First-principles data

Q: What does MS0 give for Ta8Ga (I4/mmm)?
A: The average volume per atom is 17.3 Å³ per atom.

Q: What does BEEF-vdW give for InGeS3 (#162)?
A: The average volume per atom is 24.8 Å³ per atom.

Task: estimate the HSE result for MAX-phase Ta2GaC (-1.2% [1-100] uniaxial strain).
Answer: average volume per atom 14.1 Å³ per atom

Q: What does GGA-PBEsol give for Ca2STe (#123)?
A: The average volume per atom is 27.0 Å³ per atom.

Q: What does SevenNet-0 (machine-learned potential) give for Rb3OI (#221)?
A: The average volume per atom is 35.8 Å³ per atom.

Task: estimate the rVV10 result for TaTiMoS6 (#156).
Answer: average volume per atom 19.3 Å³ per atom

Q: What does GGA-PBEsol give for RuPtO4 (#65) (remark: doubtful)?
A: The average volume per atom is 10.6 Å³ per atom.

Task: estimate the PET-OMat-S (machine-learned potential) result for Ba3Rh6Zn2Cd (#12).
Answer: average volume per atom 25.2 Å³ per atom

Q: What does DFT-LDA give for Zn7SeTe6 (#160)?
A: The average volume per atom is 26.5 Å³ per atom.

Task: estimate the r²SCAN result for Cu7In (Fm-3m).
Answer: average volume per atom 12.7 Å³ per atom

Q: What does WC give for Mg2SnGeO6 (#12)?
A: The average volume per atom is 10.3 Å³ per atom.

Task: estimate the DFT-LDA result for YCuPdIn (#216).
Answer: average volume per atom 17.6 Å³ per atom

Task: estimate the PET-OMat-S+D3(BJ) (machine-learned potential) result for Rb4SnGe3Sb2Bi2 (#8).
Answer: average volume per atom 35.9 Å³ per atom

Q: What does GGA-PBEsol give for Ga3AlP2N2 (#38)?
A: The average volume per atom is 15.2 Å³ per atom.

Q: What does GGA-PBEsol give for D022 vanadium trialuminide (#139) (under biaxial strain of +1% in the (110) plane)?
A: The average volume per atom is 14.7 Å³ per atom.

Q: What does GGA-PBEsol give for Sc6Sn2O (P-3m1)?
A: The average volume per atom is 19.2 Å³ per atom.